1. CuGa2SiN4 in P-6m2: DFT-PBEsol DOS near EF (about ±0.4 eV) 0.166 states/eV per atom
2. LaYAl4 in F-43m: DFT (LDA) DOS near EF (about ±0.4 eV) 0.576 states/eV per atom
3. Ti2CS MAX phase: DFT-PBEsol DOS near EF (about ±0.4 eV) 0.289 states/eV per atom
4. ordered Sn0.25Si0.25Ge0.5 in P63mc, +0.8% biaxial strain in the (0001) plane, indexed on the ordered cell: rev-vdW-DF2 DOS near EF (about ±0.4 eV) 0.084 states/eV per atom
5. ordered TaW0.5Mo0.5 in C2/m: DFT-PBEsol DOS near EF (about ±0.4 eV) 0.697 states/eV per atom
6. Mo2GaC MAX phase in P63/mmc, neutral O at an interstitial site (O_i), periodic cell with 32 atoms: DFT-PBE DOS near EF (about ±0.4 eV) 0.545 states/eV per atom
7. rutile-type CrO2, neutral O interstitial (O_i), periodic cell with 24 atoms: DFT-PBE DOS near EF (about ±0.4 eV) 0.301 states/eV per atom, spin polarisation in the vicinity of the Fermi level 99.87 %, total spin moment ms of the cell 16 Bohr magnetons, largest local spin magnetic moment μ_spin 2.427 Bohr magnetons
8. Ti3Hf2C2N3 in I4/mmm, P-for-C substitution (PC), P doping level: 25%: DFT-PBE DOS near EF (about ±0.4 eV) 0.394 states/eV per atom
9. LaPd2Ga3 in P6/mmm: DFT (r2SCAN) DOS near EF (about ±0.4 eV) 0.401 states/eV per atom
10. Pd3AuInSn in P3m1, neutral In monovacancy (VIn), periodic cell with 36 atoms: DFT (r2SCAN) DOS near EF (about ±0.4 eV) 0.409 states/eV per atom
11. ordered Sn0.375Si0.625 in R3m, neutral Si monovacancy (VSi) (site 3 of 5), periodic cell with 32 atoms: r2SCAN+rVV10 DOS near EF (about ±0.4 eV) 0.068 states/eV per atom
12. Ba2YCu3O8 in P4/mmm, La substituting for Ba, 1 in 4: DFT (r2SCAN) DOS near EF (about ±0.4 eV) 0.339 states/eV per atom
13. Co2Al5 in P63/mmc, neutral Co interstitial (Co_i), periodic cell with 28 atoms: AM05 DOS near EF (about ±0.4 eV) 0.385 states/eV per atom
14. SrZrAs2 in R-3m, neutral Sr vacancy, 28-atom cell: PBE+rVV10L DOS near EF (about ±0.4 eV) 0.283 states/eV per atom
15. Si-II, substitutional Ga atom (GaSi), 1 out of 32: DFT-PBE DOS near EF (about ±0.4 eV) 0.368 states/eV per atom
16. SrAlGe in P-6m2: PBEsol+D3(BJ) DOS near EF (about ±0.4 eV) 0.416 states/eV per atom